- TiSn3S4Se4 (space group C2/m), +1% biaxial strain in the (010) plane: LDA theoretical energy band gap 0.00 eV
- ordered Ta0.5Nb0.5O2 (space group Pmmm, No. 47), +1% uniaxial strain along [010]: rVV10 mean density of states in a window of roughly ±0.4 eV centred on EF 0.411 states/eV per atom
- molybdenum ditelluride, ultrathin sheet, +1.5% uniaxial strain in its plane, at right angles to a shortest lattice vector: r²SCAN ionization energy 5.08 eV
- YScN2 (space group C2/m): LDA average volume per atom 12.5 Å3/atom